- non-crystalline Sb<sub>0.43</sub>Se<sub>0.26</sub>Te<sub>0.17</sub>Ge<sub>0.14</sub>: r²SCAN with HSE06's shift (remark: a learned potential made the glass; this method failed a lab check: Tauc gap, between like materials) theoretical Tauc gap energy E<sub>T</sub> 0.522 eV
- non-crystalline Si<sub>0.64</sub>Li<sub>0.19</sub>Mg<sub>0.17</sub>O<sub>1.54</sub>: r2SCAN (remark: a learned potential made the glass) zero-frequency dielectric constant 5.325